NaVWI6 (P42/m)
functional: HSE06 hybrid DFT
net magnetic moment: 0.00 μB/atom

Li19Sc4RhGe8 (F-43m), no spin
functional: r2SCAN meta-GGA
calculated band gap: 0.00 eV

LiNbO3-type NiTiO3, (10-14) surface plane
functional: r2SCAN+U
surface energy: 1.53 J/m2

AuGaTe2 (I-42m), (001) surface
functional: r2SCAN meta-GGA
ionization energy: 5.49 eV

manganese fluoride MnF3 (C2/c, #15)
functional: r2SCAN+U
calculated least direct gap: 0.74 eV

chalcopyrite CuBSe2 (I-42d, #122)
functional: r2SCAN meta-GGA
density: 5.71 g/cm³
energy above competing phases: 42 meV/atom
cohesive energy: 3.97 eV/atom

Cr2GeC MAX phase (P63/mmc, #194)
functional: r2SCAN meta-GGA
formation energy: -0.04 eV/atom

Ag1 Cu1 F6 S1 (Cmcm, #63)
functional: r2SCAN+rVV10
net magnetic moment: 0.00 μB/atom